Calculated properties

* Si2CN4 (#41), Co interstitial: r²SCAN distance from the Co atom to its nearest neighbour, N (charge +2) 2.07 Å, distance from the Co atom to its nearest neighbour, N (charge +1) 2.13 Å, distance from the Co atom to its nearest neighbour, N (charge 0) 1.88 Å, distance from the Co atom to its nearest neighbour, C (charge -2) 1.87 Å, distance from the Co atom to its nearest neighbour, C (charge -3) 1.83 Å